diffusion of the pair of substitutional Zn and a vacancy on Al sites along the Σ3 (112)[1-10] symmetric tilt grain boundary in L12 Al3Sc was studied in PBEsol (remark: not checked against measurements), where its segregation energy of the defect from the Al3Sc lattice interior (negative = trapped at the boundary) equals -0.25 eV.